1. O solute at the Σ7(0001) twist GB in hcp Ru, number of solute atoms per unit GB area = 0.75 nm⁻²: RPBE (remark: the same calculation in r2SCAN missed its lab check) min. E_seg, E(most stable segregation site) − E(most stable site in bulk Ru) -1.15 eV